heavily doped Si (Fd-3m) with Ga substituting for 1.85% of the host atoms (9.2×10²⁰ cm⁻³), without spin-orbit coupling, periodic arrangement of neutral dopant atoms, undoped bulk r2SCAN cell dimensions / HSE06 on r2SCAN geometries (remark: this method missed its lab check) / calculated E_g(doped) − E_g(undoped), taken between host-like band edges -0.146 eV
polar orthorhombic (Pca21) Hf0.5Zr0.5O2 with Ce on 9.38% of the cation sites, unstressed, one Zr15Hf14Ce3O64 special quasi-random structure, single-domain, long axis labelled 1, positive 3 along the polarization relative to the fluorite parent phase / DFT (LDA) (remark: not checked against measurements) / piezo coefficient d33 -3.6 pm/V / piezo coefficient d31 -0.4 pm/V / piezo coefficient d32 -2.0 pm/V / piezo coefficient d15 -1.0 pm/V / piezo coefficient d24 9.0 pm/V / effective thin-film piezoelectric constant d33,f, clamped in plane, along c -4.56 pm/V
In2O3 in the amorphous phase, In atom (neighbours O at 2.12, 2.15, 2.17, 2.17, 2.18 and 2.20 Å; nearest metal In at 3.15 Å; 2.85 Å from the defect) at interstitial H (charge +1; as a hydroxyl; nearest metals In at 2.5 Å, In at 2.6 Å, In at 2.7 Å, In at 2.7 Å and In at 2.7 Å) / r2SCAN ΔSCF (remark: not checked against measurements; a learned potential made the glass; without the cell's charged background, about 0.2 eV higher per unit of positive charge) / In 3d core-level binding energy shift relative to the In average in the defect-free film -0.01 eV
the reactant complex of the gas-phase ligand exchange IrCl3 + Si2H6 → IrHCl2 + SiH3SiH2Cl, triplet / ωB97X-D3(BJ) / Ir–Cl distance (bond broken in the reaction) 2.27 Å / MBO(Ir–Cl) for the bond broken during the reaction 0.94 / Si–H distance (bond broken in the reaction) 1.68 Å / MBO(Si–H) for the bond broken during the reaction 0.50 / r_Ir–H (bond formed during the reaction) 1.72 Å / Ir-H Mayer bond order (bond formed by the reaction) 0.42
amorphous Ga-Zn oxide (Ga:Zn = 5:1), Ga atom (neighbours O at 1.82, 1.84, 1.84 and 1.85 Å; nearest metal Ga at 2.80 Å; 4.08 Å from the defect) at an O vacancy (charge +1; the missing O was bonded to 3 Ga and 1 Zn; nearest metals Ga at 1.6 Å, Zn at 2.2 Å, Ga at 2.5 Å, Ga at 2.5 Å and Ga at 3.2 Å) / HSE06 on r2SCAN geometries (remark: not checked against measurements; a learned potential made the glass; this method's Ga and In couplings were 30 to 70% too small in two measured radicals; the isotropic part lacks core polarization; this form is never the stable one in HSE06) / ⁶⁹Ga isotropic HFC constant 136 MHz / ⁶⁹Ga principal hyperfine coupling (smallest in magnitude) 131 MHz / principal ⁶⁹Ga hyperfine coupling constant of intermediate magnitude 131 MHz / principal ⁶⁹Ga HFCC (largest in magnitude) 144 MHz
amorphous mixed oxide of indium, gallium and zinc in the atomic proportions 1:1:2, O atom (of a hydroxyl; neighbours Zn at 2.03 Å (which has 4 O), Zn at 2.07 Å (4 O), In at 2.27 Å (6 O); H at 0.988 Å; 0.99 Å from the defect) at interstitial H (charge +1; as a hydroxyl; nearest metals Zn at 2.2 Å, Zn at 2.5 Å, Zn at 2.5 Å, In at 2.7 Å and Zn at 3.1 Å) / LAK with a full core hole on r2SCAN geometries (remark: such values missed their lab check; a learned potential made the glass) / oxygen K-edge absorption threshold shift ΔE relative to the same atom in the absence of the defect 2.21 eV / defect-induced shift of the same atom's O K-edge absorption centroid 1.06 eV
a parallel bilayer of GaS on H-MoTe2 in AbA BccB stacking, sites lettered from the bottom, anions in capitals, strained to a common lattice / rev-vdW-DF2 with spin-orbit coupling (remark: not checked against measurements) / E_v(K) vs. top-surface vacuum level -5.047 eV / share of the VBM partial charge density in layer 1 from the bottom 100 % / share of the VBM partial charge density in layer 2 from the bottom 0.00 % / conduction band edge at K with respect to the vacuum level above the slab -4.114 eV / contribution of layer 1 from the bottom to the conduction band minimum 100 % / contribution of layer 2 from the bottom to the conduction band minimum 0.00 %
ionization of [NiCl2(H2O)4] in water to its conjugate base [NiCl2(OH)(H2O)3]⁻ and H⁺ / r2SCAN-D4/SMD//B3LYP-D4 with no outer waters and a literature proton hydration energy (remark: the same calculation in ωB97M-V/SMD missed its lab check; the method's mean absolute error on like measurements is 4.0 log units) / acidity constant pK_a at 25 °C 14.4
interstitial oxygen in low-density amorphous InGaZnO4 (5.53 g/cm³), at a site where it rests at charge 0 as a peroxide ion, with O bonded to Zn at 1.89 Å, In at 2.10 Å, and O bonded to Ga at 1.88 Å, Zn at 2.13 Å, Fermi level at the conduction band minimum, against ½O2 / HSE06 (relaxed in HSE06) (remark: a learned potential made the glass; not checked against measurements, and a related check on crystals missed; one site in one model; includes a lasting rearrangement of the glass) / formation energy of the defect in the -1 charge state 0.53 eV / formation energy of the defect in the -2 charge state -0.68 eV
clean RuAl(110), surface Ru atom (bonded to H, 6 Al and 4 Ru, and to S of the adsorbate; 0.2 Å above the adsorbate-free surface's top heavy atom) beside reacted BuSH (split into C4H9S (on Ru) and H (on Ru)), adsorption density 1.00 nm⁻² / r2SCAN on r2SCAN+rVV10 geometries (remark: other products may be lower) / ground-state Bader charge of Ru -1.27 e / Bader charge on Ru in the core-hole state, including the charge of the hole -1.21 e
substitutional Cu on the Al site at the Σ5 (310)[001] symmetric tilt grain boundary in L1₂-ordered Al3Sc, substitutional at an Al site 1.8 Å from the GB plane, one solute per 1.06 nm² / DFT (r2SCAN) (remark: not checked against measurements) / energy of the segregated solute minus that of the solute on a substitutional site in bulk Al3Sc -0.16 eV
adsorbed C2H4 on the O-terminated TiN(111) surface, where O fully occupies the next N layer and every third O carries one H, 1.08 intact molecules per nm² / r2SCAN+rVV10 (remark: an idealized termination) / distortion energy of the surface on adsorption 0.01 eV / adsorbate preparation energy 0.00 eV / interaction energy of the strained adsorbate and surface in the distortion/interaction analysis -0.40 eV / non-local van der Waals contribution to the adsorption energy -0.16 eV / adsorption-induced change in zero-point energy 0.04 eV / highest harmonic wavenumber of the adsorbate 3216 1/cm